formula, symmetry, method, remark, formation enthalpy [eV atom⁻¹]
PbSiCSn, R3m, PBE, doubtful: it includes the strain energy of another functional's geometry, 0.21
Ni2Cu5, R-3m, PBEsol, doubtful: it includes the strain energy of another functional's geometry, 0.02